GGA-PBEsol run on Hg2ZnTe3 in I-4m2, (100) surface, 4.5 Å film finished: electron affinity χ = 3.61 eV